Simulation summary

| compound | space group | method | density of electronic states g(E) within roughly 0.2 eV on either side of the Fermi level [states/eV per atom] | spin polarization near the Fermi level [%] | maximum atom-resolved spin moment [Bohr magnetons] |
|---|---|---|---|---|---|
| Mn<sub>3</sub>Co<sub>3</sub>Ni<sub>4</sub> | P4mm | DFT-PBE | 1.358 | 8.73 | 1.881 |